Simulation summary

1. amorphous InGaZnO4, In atom (bonded to 6 O; 3.75 Å from the defect) at an O vacancy holding one H (charge -1; as H on metal; the missing O was bonded to 3 In and 1 Ga; nearest metals In at 1.6 Å, In at 1.8 Å, In at 2.2 Å, Zn at 3.5 Å and Ga at 3.6 Å): r2SCAN meta-GGA (remark: such values missed their lab check, which had only other elements; a learned potential made the glass; metals trap two of the electrons, and in HSE06 such forms are almost never as stable as charge +1; the sign means little, as η is near 1) ¹¹⁵In quadrupole coupling C_Q (eQV_zz/h) 92 MHz, asymmetry parameter η of the electric field gradient tensor 0.94